{"formula": "cation-ordered orthorhombic zinc titanium nitride", "case": "(010) surface, film thickness 16.2 Å", "xc": "HSE06", "E_vac − E_VBM [eV]": 5.12}
{"formula": "CuSn2", "sg": "#225", "case": "Ga_Sn center, on 1 of 16 sublattice sites", "xc": "optB88-vdW", "remark": "doubtful", "electronic density of states near the Fermi level (within about 0.4 eV) [states/eV per atom]": 0.462}
{"formula": "Ti8Nb", "sg": "#139", "case": "(110) surface, film thickness 12.3 Å", "xc": "r2SCAN", "average distance from each atom to its closest neighbor [Å]": 2.813, "film thickness (nucleus to nucleus) [Å]": 10.09, "closest atom–atom distance [Å]": 2.766}
{"formula": "TaTe2 (tantalum ditelluride)", "sg": "#187", "case": "freestanding sheet, number of layers: 1", "xc": "r2SCAN+D3(BJ)", "electron work function [eV]": 5.01}
{"formula": "KIrS2", "sg": "#166", "case": "(11-20) surface, film thickness 7.4 Å", "xc": "HSE06", "electron affinity (EA) [eV]": 2.73}
{"formula": "SbAs2Se6", "sg": "C2/c", "case": "(110) surface, 15.8 Å film", "xc": "r2SCAN", "remark": "doubtful", "electronic density of states near the Fermi level (within about 0.2 eV) [states/eV per atom]": 0.217}
{"formula": "Ir2Ni", "sg": "#62", "xc": "r2SCAN", "electronic density of states near the Fermi level (within about 0.4 eV) [states/eV per atom]": 1.288}
{"formula": "Mg2RhNiSb2", "sg": "#72", "case": "(010) surface, film thickness 6.2 Å", "xc": "HISS", "calculated bandgap [eV]": 0.00}
{"formula": "LaAuN", "sg": "#129", "case": "neutral V_Au center, 24-atom supercell", "xc": "r2SCAN", "largest host-atom relaxation distance [Å]": 0.241}
{"formula": "Nb2WMoC4", "sg": "#156", "xc": "PBEsol", "lowest zone-center optical phonon frequency (negative if imaginary) [cm⁻¹]": 108.2}
{"formula": "CsKCd2P2", "sg": "#164", "xc": "r2SCAN", "average volume per atom [Å³ per atom]": 30.2}
{"formula": "CaZnAsH", "sg": "#166", "case": "neutral V_H center, 56-atom simulation cell, with respect to the elemental phases", "xc": "r2SCAN", "formation energy [eV]": 1.08}
{"formula": "RaSrBr4", "sg": "#166", "case": "Bi_Sr center, on 1 of 4 sublattice sites", "xc": "PBEsol", "total magnetization of the cell [Bohr magnetons]": 0.999, "maximum site-projected spin moment [Bohr magnetons]": 0.423}
{"formula": "CuAu2Te4", "sg": "C2/m", "case": "neutral Cu vacancy, 28-atom cell, from the pure elements", "xc": "r2SCAN", "remark": "doubtful: it includes the strain energy of another functional's geometry", "formation energy [eV]": -0.52}
{"formula": "La2NiGaSi2", "sg": "#44", "case": "(010) surface, film thickness 8.4 Å", "xc": "HSE06", "remark": "doubtful: it includes the strain energy of another functional's geometry", "E_surf [J/m^2]": 1.37}
{"formula": "BaIrGe", "sg": "#198", "xc": "r2SCAN", "E_form [eV atom⁻¹]": -0.66}
{"formula": "SrLaO4", "sg": "#8", "xc": "r2SCAN+D3(BJ)-ATM", "electronic density of states near the Fermi level (within about 0.2 eV) [states/eV per atom]": 1.169}
{"formula": "MgSc2Au", "sg": "#123", "case": "Ag_Mg center, on 1 of 8 sublattice sites", "xc": "N12", "remark": "doubtful: it includes the strain energy of another functional's geometry", "ΔE_sub [eV]": -0.32}
{"formula": "Ti3Zn3N", "sg": "Fd-3m", "case": "Mg substituting for Zn (6-fold site), 1 in 12", "xc": "r2SCAN+rVV10", "electronic density of states near the Fermi level (within about 0.4 eV) [states/eV per atom]": 0.692}
{"formula": "rutile vanadium dioxide", "case": "(101) surface, film thickness 9.5 Å", "xc": "HSE06", "remark": "doubtful: the cells may be in different spin or electronic states, so their differences needn't come from the stated change", "electron affinity (EA) [eV]": 5.01}
{"formula": "Fe3RhCo2", "sg": "#123", "case": "(110) surface, film thickness 4.0 Å", "xc": "HISS", "electronic density of states near the Fermi level (within about 0.2 eV) [states/eV per atom]": 0.231, "spin polarization around the Fermi energy [%]": 28.43, "maximum site-projected spin moment [Bohr magnetons]": 3.487}
{"formula": "Fe8N", "case": "slab model of the (101) surface, thickness ~8 Å, Al replacing the outermost Fe atoms", "xc": "PBEsol+DMFT", "maximum long-time d-shell magnetic moment in the paramagnetic phase [Bohr magnetons]": 2.602, "maximum equal-time d-shell moment [Bohr magnetons]": 2.798}
{"formula": "MgAu5Bi", "sg": "#123", "xc": "HISS", "electronic density of states near the Fermi level (within about 0.4 eV) [states/eV per atom]": 0.296}
{"formula": "BaGe2As2", "sg": "#105", "case": "Te_As center, on 1 of 16 sublattice sites", "xc": "r2SCAN+rVV10", "calculated maximum gap around the Fermi energy [eV]": 0.378, "calculated electronic gap between occupied and empty levels [eV]": 0.000}